{"compound": "amorphous Ta2O5 with 4.7 OH per 100 Å² of surface", "system": "reaction O-H* + Ru(EtCp)2 → O-Ru(EtCp)* + EtCpH (Ru(EtCp)2 = bis(ethylcyclopentadienyl)ruthenium), cell footprint 1.27 nm², gas pressure set to 10 Pa", "method": "transition-state theory on rev-vdW-DF2//r2SCAN+rVV10", "remark": "not checked against measurements; one patch of a glass that a learned potential made; the slab has a lower form", "Arrhenius activation energy of desorption of the gaseous product (250 °C) [eV]": 0.76, "log10 of the rate constant of desorption of the gaseous product in s⁻¹ (250 °C)": 12.3}
{"compound": "amorphous InGaZnO4 (cooled at 3 K/ps)", "system": "O atom (neighbours Zn at 2.00 Å (which has 4 O), Zn at 2.01 Å (5 O), Zn at 2.07 Å (4 O), In at 2.18 Å (5 O); 2.35 Å from the defect) at interstitial H (charge 0; as H on metal; nearest metals Zn at 1.7 Å, Zn at 1.7 Å, Ga at 2.8 Å, In at 3.1 Å and In at 3.2 Å)", "method": "HSE06 on r2SCAN geometries", "remark": "a learned potential made the glass; the structure isn't a minimum in HSE06; this form is never the stable one in HSE06", "net s spin on the atom (in its PAW sphere) [electrons]": 0.007, "net p spin on the atom (in its PAW sphere) [electrons]": 0.162}
{"compound": "the gas-phase dissociation InMe(OSiH3)⁺ → In(OSiH3) + CH3⁺", "method": "ωB97M-V//ωB97X-D3(BJ)", "remark": "not checked against measurements", "dissociation energy at 0 K [eV]": 3.56}
{"compound": "α-quartz SiO2(0001) with 9.7 geminal silanols per nm²", "system": "band of the bend of OH bonded to Si (the higher in wavenumber of 2 such; 7 modes per cell), 1.4 nm² surface cell", "method": "rev-vdW-DF2", "remark": "not checked against measurements", "infrared intensity (per cell, field normal to the surface) [km/mol]": 15}
{"compound": "Rh(C2H4)Cl2* on Rh(111)", "method": "rev-vdW-DF2", "net Bader charge on the adsorbate [e]": -0.38, "work function change on adsorption (one adsorbate per 1.01 nm²) [eV]": -0.51, "highest harmonic wavenumber of the adsorbate [cm-1]": 3122}
{"compound": "the reaction SiH4* + Cl* → SiH3* + HCl* on Mo/Si-terminated tetragonal MoSi2(110)", "method": "optB88-vdW//rev-vdW-DF2", "remark": "not checked against measurements", "reaction energy (each species adsorbed separately) [eV]": 1.21}
{"compound": "CH2NH2* dissociation into CH2* and NH2* on the Ni/Si-terminated NiSi(111) surface", "method": "r2SCAN+rVV10//rev-vdW-DF2", "remark": "not checked against measurements", "reaction energy (each species adsorbed separately) [eV]": -0.86}
{"compound": "WOF4 + CH3OH → W(CH3O)(OH)F4 (addition, gas phase)", "method": "transition-state theory with Eckart tunneling on ωB97M-V//ωB97X-D3(BJ) (ωB97X-V for some structures)", "remark": "not checked against measurements; may be far slower at low pressure", "log10 of the rate constant in cm³ molecule⁻¹ s⁻¹ (100 °C, high-pressure limit)": -20.6, "log10 of the rate constant in cm³ molecule⁻¹ s⁻¹ (200 °C, high-pressure limit)": -19.4, "log10 of the rate constant in cm³ molecule⁻¹ s⁻¹ (300 °C, high-pressure limit)": -18.5, "log10 of the rate constant in cm³ molecule⁻¹ s⁻¹ (400 °C, high-pressure limit)": -17.8}
{"compound": "V2AlC", "space_group": "P6_3/mmc", "system": "Co diffusion by exchange with a vacancy, substitutional on the Al site, paired with V_Al", "method": "optB86b-vdW on r2SCAN geometries", "remark": "not checked against measurements; activation energies built on it missed their lab check", "migration barrier (within the (001) plane) [eV]": 0.82, "top of the highest hop in which the guest moves (above the lowest guest-vacancy pair) [eV]": 0.82}
{"compound": "gaseous MeNH2⁺", "system": "doublet, cation of: methylamine", "method": "ωB97X-D3(BJ)", "Hirshfeld charge on the CH3 group [e]": 0.41, "Hirshfeld charge on the NH2 group [e]": 0.59, "Hirshfeld spin population on the CH3 group": 0.22, "Hirshfeld spin population on the NH2 group": 0.78}
{"compound": "CF⁺ + CF2C + 2e⁻ fragmentation channel of gas-phase C3F3 under electron impact", "system": "parent molecule: trifluoropropargyl radical", "method": "r2SCAN-D4//ωB97X-D3(BJ)", "remark": "not checked against measurements", "thermochemical threshold energy at 0 K [eV]": 15.30}
{"compound": "the reaction Ti(CH3NCH2)* → Ti* + CH3NCH2* on Si-terminated TiSi(210) (axes b < c < a)", "method": "rev-vdW-DF2", "remark": "this method missed its lab check", "activation barrier from the adsorbed reactant [eV]": 1.25}